Simulation summary

compound & system & method & remark & Fermi level above the amorphous InGaZnO$_{4}$ VBM at which charge states +2 and 0 have equal formation energy [eV] \\
\hline
oxygen vacancy (V_O) close to the interface between amorphous SiO$_{2}$ and amorphous InGaZnO$_{4}$ (model 2) & distance from interface 1 into the amorphous InGaZnO$_{4}$: 3.2 Å & HSE06 & one site in one model; the glass itself may hold the carrier; a nearby site is lower; a lower state of another sort isn't counted; a lower structure may be missing; this method missed its lab check & 2.23 \\